Formula, Space group, Case, Functional, V/N [Å3/atom]
Cd3Hg2Se5, Imm2, -, PET-OMAD-S (machine-learned potential), 28
BaRu2Ga5, Immm, +0.5% (001) biaxial strain, r2SCAN, 21